First-principles data

WC gives an orthorhombic niobium boride Nb3B4(100) slab [Immm] (7.8 Å film) (remark: doubtful: it includes the strain energy of another functional's geometry) a surface energy of 3.47 J/m2.

PET-OMAD-S (machine-learned potential) gives monoclinic titanium vanadium molybdenum carbide Ti3VMoC5 [Cm] a volume of 9.7 Å³/atom.